{"compound": "Tl3AsSe3", "space_group": "R3m", "method": "r²SCAN", "formation energy [eV per atom]": -0.4}
{"compound": "Mg2InN", "space_group": "P63/mmc", "method": "PET-MAD-S 1.6 (machine-learned potential)", "formation energy [eV per atom]": -0.6}
{"compound": "ZrTi2AgN", "space_group": "P4/mmm", "system": "uniaxial [110] strain of +2%", "method": "r²SCAN", "remark": "without LO-TO splitting", "highest zone-center phonon frequency [cm⁻¹]": 594}
{"compound": "ScAlN2", "space_group": "R3m", "system": "at 12 GPa", "method": "r²SCAN", "computed smallest direct gap [eV]": 3.633}
{"compound": "Lu2HfZrN2O4", "space_group": "C2", "method": "MS1", "hole mass (harmonic mean over directions) [m_e]": 1.012}
{"compound": "SrSi2-type BaSi2", "system": "+1.2% (001) biaxial strain", "method": "PET-OMat-S (machine-learned potential)", "energy relative to the unstrained cell [meV/atom]": 1.692, "mean in-plane stress, positive in tension [GPa]": 0.861}
{"compound": "Cs2Ga2Br5Cl", "space_group": "P1", "method": "GGA-PBEsol", "volume [Å³ per atom]": 38}
{"compound": "Mg3Hg2O5", "space_group": "C2/m", "method": "r²SCAN", "volume [Å³ per atom]": 11}